DFT results

rev-vdW-DF2 run on cyclo[CH(SiCl3)CHCHCHCH] adsorbed on Si-terminated CoSi2(111) (remark: this method missed its lab check) finished: energy of adsorption (negative = exothermic) = -0.77 eV, reaction energy of formation from gaseous HCl, SiH4, CH4 and H2 = 2.67 eV
collision theory for hard spheres 5 Å across run on insertion reaction TaBr5 + SiH2 → Ta(SiH2Br)Br4 in the gas phase (remark: not checked against measurements; no saddle was found, and the real rate may be far lower; may be far slower at low pressure) finished: common logarithm of an upper bound on the second-order rate coefficient in cm³ molecule⁻¹ s⁻¹ at 100 °C in the infinite-pressure limit = -9.4, common logarithm of an upper bound on the second-order rate coefficient in cm³ molecule⁻¹ s⁻¹ at 200 °C in the infinite-pressure limit = -9.3, common logarithm of an upper bound on the second-order rate coefficient in cm³ molecule⁻¹ s⁻¹ at 300 °C in the infinite-pressure limit = -9.3, common logarithm of an upper bound on the second-order rate coefficient in cm³ molecule⁻¹ s⁻¹ at 400 °C in the infinite-pressure limit = -9.3